First-principles data

* 5-layer stack of InSe in AbbA BccB CaaC BccB CaaC stacking, stacking listed bottom to top, anions in uppercase: DFT-LDA (remark: not checked against measurements) interlayer spacing between layers 1 and 2 from the bottom (nearest atomic planes) 2.869 angstrom, interlayer spacing between layers 2 and 3 from the bottom (nearest atomic planes) 2.870 angstrom, interlayer spacing between layers 3 and 4 from the bottom (nearest atomic planes) 2.872 angstrom, interlayer spacing between layers 4 and 5 from the bottom (nearest atomic planes) 2.871 angstrom
* 6-layer MoS2 in the AbA/BcB/AbA/BcB/CaC/BcB stacking order, stacking listed bottom to top, anions in uppercase: rev-vdW-DF2 (remark: not checked against measurements) interlayer spacing between layers 1 and 2 from the bottom (nearest atomic planes) 3.016 angstrom, interlayer spacing between layers 2 and 3 from the bottom (nearest atomic planes) 3.016 angstrom, interlayer spacing between layers 3 and 4 from the bottom (nearest atomic planes) 3.015 angstrom, interlayer spacing between layers 4 and 5 from the bottom (nearest atomic planes) 3.015 angstrom, interlayer spacing between layers 5 and 6 from the bottom (nearest atomic planes) 3.016 angstrom
* a 6-layer stack of WSe2 in AbA BcB AbA CaC BcB CaC stacking, sites lettered from the bottom, anions in capitals: rev-vdW-DF2 (remark: not checked against measurements; sensitive to the choice of valence shells) interlayer spacing between layers 1 and 2 from the bottom (nearest atomic planes) 3.183 angstrom, interlayer spacing between layers 2 and 3 from the bottom (nearest atomic planes) 3.184 angstrom, interlayer spacing between layers 3 and 4 from the bottom (nearest atomic planes) 3.185 angstrom, interlayer spacing between layers 4 and 5 from the bottom (nearest atomic planes) 3.185 angstrom, interlayer spacing between layers 5 and 6 from the bottom (nearest atomic planes) 3.184 angstrom